Within HSE06 on r2SCAN geometries, an O atom (bonded to 3 In and 1 Zn at 2.10 to 2.18 Å) in a-InGaZnO4 (low density, 5.53 g/cc) (quenched sample no. 3, free of defects) (remark: such values missed their lab check; a learned potential made the glass; the sign means little, as η is near 1) is found to have an electric quadrupole coupling constant C_Q of the O-17 nucleus of -3.33 MHz.